{"formula": "Ti3C2As", "sg": "P63/mmc", "case": "-3% biaxial strain in the (10-10) plane", "xc": "rev-vdW-DF2", "DOS within ~0.4 eV of EF [states/eV per atom]": 0.383}
{"formula": "HgP₂", "sg": "P6₃/mmc, #194", "xc": "DFT (LDA)", "remark": "doubtful: it includes the strain energy of another functional's geometry", "formation enthalpy [eV/atom]": 0.07}
{"formula": "TaFe₆Cd", "sg": "P4/mmm, #123", "xc": "DFT-PBEsol", "net magnetization [μB per atom]": 1.55}
{"formula": "RuCoCuAl", "sg": "P4mm, #99", "case": "+2.25% shear strain between [001] and [110]", "xc": "HSE12s", "theoretical Eg [eV]": 0.00}